Compound; System; Theory; Remark; Result
gaseous CHF=CH; name: 2-fluorovinyl radical; ωB97X-D3(BJ); -; "energy of zero-point vibrations 0.833 eV; lowest harmonic vibrational frequency 433 cm⁻¹; highest harmonic frequency ω_max 3328 cm⁻¹"
gaseous InCl2(SMe)⁺; doublet, cation of: dichloro(methanethiolato)indium; ωB97X-D3(BJ); -; "energy of zero-point vibrations 1.099 eV; highest harmonic frequency ω_max 3199 cm⁻¹"
gaseous CoF4⁻; quintet, anion of: cobalt tetrafluoride; ωB97X-D3(BJ); -; "energy of zero-point vibrations 0.193 eV; lowest harmonic vibrational frequency 44 cm⁻¹; highest harmonic frequency ω_max 635 cm⁻¹"
gaseous V(NEtMe)4⁺; singlet, cation of: tetrakis(ethylmethylamido)vanadium; ωB97X-D3(BJ); -; energy of zero-point vibrations 12.188 eV
gaseous GaMe3(NHMe2)⁺; doublet, cation of: (dimethylamine)trimethylgallium; ωB97X-D3(BJ); -; energy of zero-point vibrations 5.507 eV
gaseous SnCl2(CO); name: carbonyldichlorotin; ωB97X-D3(BJ); -; "energy of zero-point vibrations 0.232 eV; lowest harmonic vibrational frequency 43 cm⁻¹; highest harmonic frequency ω_max 2282 cm⁻¹"
gaseous Al(OH)3⁻; doublet, anion of: trihydroxoaluminium; ωB97X-D3(BJ); the ion is at best metastable; "energy of zero-point vibrations 1.071 eV; lowest harmonic vibrational frequency 78 cm⁻¹; highest harmonic frequency ω_max 3919 cm⁻¹"
gaseous SiHClBr2⁻; doublet, anion of: dibromochlorosilane; ωB97X-D3(BJ); -; "energy of zero-point vibrations 0.315 eV; lowest harmonic vibrational frequency 81 cm⁻¹; highest harmonic frequency ω_max 2193 cm⁻¹"